Computed values

When trigonal CuAg₂ClBr₂ [P3m1] is calculated with PET-OMAD-S (machine-learned potential), the lowest optical phonon at the zone centre (negative if imaginary) is 10.33 cm⁻¹.
We ran DFT (r2SCAN) on orthorhombic LaSO [Cmce] (-0.75% uniaxial strain along [100]) and found that its lowest optical phonon at the zone centre (negative if imaginary) is 108.1 cm⁻¹.
We ran MACE-MPA-0+D3(BJ) (machine-learned potential) on CuGaBr4 [C2/m] and found that its lowest optical phonon at the zone centre (negative if imaginary) is 40.56 cm⁻¹.
When trigonal Zn₂Hg₃MgTe₆ [P3m1] is calculated with PET-OMat-S (machine-learned potential), the lowest optical phonon at the zone centre (negative if imaginary) is 16.21 cm⁻¹.
When TaSbO5 [Cmmm] is calculated with DFT-PBEsol, the lowest optical phonon at the zone centre (negative if imaginary) is -171.8 cm⁻¹.
When hexagonal MoNi₆Si₆ [P6/mmm] (+1.2% biaxial strain in the (0001) plane) is calculated with MACE-MPA-0 (machine-learned potential), the lowest optical phonon at the zone centre (negative if imaginary) is -61.23 cm⁻¹.
When monoclinic W₅TaN₆ [C2/m] is calculated with MACE-MPA-0 (machine-learned potential), the lowest optical phonon at the zone centre (negative if imaginary) is 92.58 cm⁻¹.
When 4H-GeC [P63mc] is calculated with DFT (r2SCAN), the lowest optical phonon at the zone centre (negative if imaginary) is 122.6 cm⁻¹.
We ran DFT-PBEsol on cubic RuS₂ [Pa-3] (on the lattice of RuSe2) and found that its lowest optical phonon at the zone centre (negative if imaginary) is 132.0 cm⁻¹.
When hexagonal ScN [P6₃/mmc] is calculated with BLYP, the lowest optical phonon at the zone centre (negative if imaginary) is 184.2 cm⁻¹.
We ran DFT-PBEsol on rhombohedral ZnMgO₂ [R3m] (+2.4% biaxial strain in the (0001) plane) and found that its lowest optical phonon at the zone centre (negative if imaginary) is 75.26 cm⁻¹, its mean electronic relative permittivity is 3.996 and its long-wavelength refractive index (mean over directions) is 1.999.
We ran DFT (r2SCAN) on alpha-B [R-3m] (+1.5% uniaxial strain along [1-100]) and found that its lowest optical phonon at the zone centre (negative if imaginary) is 485.9 cm⁻¹.
We ran PET-OMat-S (machine-learned potential) on hexagonal HgKCO₃F [P-6m2] and found that its lowest optical phonon at the zone centre (negative if imaginary) is -246.2 cm⁻¹.
We ran DFT-PBEsol on monoclinic TiHfO₄ [P2₁/c] (+1% uniaxial strain along [100]) and found that its lowest optical phonon at the zone centre (negative if imaginary) is -155.6 cm⁻¹.
When monoclinic LuYSc₂O₆ [Pm] is calculated with MACE-MPA-0 (machine-learned potential), the lowest optical phonon at the zone centre (negative if imaginary) is 86.62 cm⁻¹.
We ran r2SCAN+D3(BJ) on tetragonal AlRu₂Ti [P4/mmm] and found that its lowest optical phonon at the zone centre (negative if imaginary) is 161.9 cm⁻¹.